We ran hybrid DFT (HSE06) on Cd6Si2NF [Fm-3m] (remark: doubtful: it includes the strain energy of another functional's geometry) and found that its formation energy from the elements is 0.34 eV/atom.
When AuC2N3 [Cmcm] is calculated with DFT (LDA), the formation energy from the elements is 0.35 eV/atom.
When Co7PdNi2 [P3m1] is calculated with mBEEF (remark: doubtful: it includes the strain energy of another functional's geometry), the formation energy from the elements is 0.01 eV/atom.
We ran optB88-vdW on Ag2Ga3Sn [C2/m] and found that its formation energy from the elements is 0.08 eV/atom.
When CsCdIrCl6 [P312] is calculated with SevenNet-l3i5+D3(BJ) (machine-learned potential), the formation energy from the elements is -1.12 eV/atom.
We ran r²SCAN+D3(BJ) on Nb2VS4Te2 [P3m1] and found that its formation energy from the elements is -0.95 eV/atom.
When V5Ta [P-62m] is calculated with r²SCAN+rVV10, the formation energy from the elements is 0.31 eV/atom.
We ran DFT (r2SCAN) on InCdGaF6 [P312] and found that its formation energy from the elements is -2.49 eV/atom.
When Co2B3 [P6_3/mmc] is calculated with RPA@r²SCAN, the formation energy from the elements is 0.01 eV/atom.
We ran PET-MAD-S 1.6 (machine-learned potential) on Ag3CuBr8 [R-3m] and found that its formation energy from the elements is -0.36 eV/atom.
When InGaAl5Sb7 [R3m] is calculated with PBEsol+D3(BJ), the formation energy from the elements is -0.01 eV/atom.
When Ga4Al3PAs6 [R3m] is calculated with r²SCAN-L (remark: doubtful: it includes the strain energy of another functional's geometry), the formation energy from the elements is -0.51 eV/atom.
We ran DFT (LDA) on Sc3Rh2Pt [P4/mmm] and found that its formation energy from the elements is -1.09 eV/atom.
When Lu2Si2Se7 [C2/m] is calculated with MACE-MPA-0 (machine-learned potential), the formation energy from the elements is -0.87 eV/atom.
We ran LAK on La3ScBiSb3 [Amm2] (remark: doubtful: it includes the strain energy of another functional's geometry) and found that its formation energy from the elements is -1.17 eV/atom.
We ran r²SCAN-L on WNb2S3Se3 [P3m1] (remark: doubtful: it includes the strain energy of another functional's geometry) and found that its formation energy from the elements is -0.83 eV/atom.
When YLuSi2 [Amm2] is calculated with DFT (LDA) (remark: doubtful: it includes the strain energy of another functional's geometry), the formation energy from the elements is -0.88 eV/atom.
We ran hybrid DFT (HSE06) on Cu3PSe4 (copper selenophosphate) [Pmn2_1] and found that its formation energy from the elements is -0.28 eV/atom.
When VRh8 [I4/mmm] is calculated with r²SCAN+SOC, the formation energy from the elements is -0.19 eV/atom.
We ran rev-vdW-DF2 on Pd3TeSSe4 [P3m1] and found that its formation energy from the elements is -0.30 eV/atom.
When La3Al15Zr5O37 [Cc] is calculated with DFT (LDA) (remark: doubtful: it includes the strain energy of another functional's geometry), the formation energy from the elements is -3.47 eV/atom.
When WMo3S4Se2Te2 [P3m1] (ordered P3m1 structure with 4% unlike-atom pairs) is calculated with r²SCAN+D3(BJ), the formation energy from the elements is -0.72 eV/atom.
When Co7Cu [Fm-3m] is calculated with DFT (PBEsol), the formation energy from the elements is 0.08 eV/atom.
When ZrIr2Co [P4/mmm] is calculated with DFT (r2SCAN), the formation energy from the elements is -0.53 eV/atom.
We ran TM on Cs2TlCl5 [I4mm] and found that its formation energy from the elements is -1.53 eV/atom.
We ran DFT (r2SCAN) on UAsSb [P4/nmm] and found that its formation energy from the elements is -0.75 eV/atom.
We ran DFT (r2SCAN) on V5Ir4Pd [P4/mmm] and found that its formation energy from the elements is -0.50 eV/atom.
We ran PET-OMAD-S+D3(BJ) (machine-learned potential) on Cu4AlGa3Te8 [P1] and found that its formation energy from the elements is -0.08 eV/atom.
When C5N4 [R3c] is calculated with r²SCAN+D4, the formation energy from the elements is 0.68 eV/atom.
We ran vdW-DF3-opt2 on AuAg4 [I4/mmm] (remark: doubtful: it includes the strain energy of another functional's geometry) and found that its formation energy from the elements is -0.02 eV/atom.
When Ca4V3O10 [I4/mmm] is calculated with DFT (PBEsol) (remark: doubtful), the formation energy from the elements is -2.88 eV/atom.
When Al2In4N3As3 [Amm2] is calculated with rVV10, the formation energy from the elements is 0.12 eV/atom.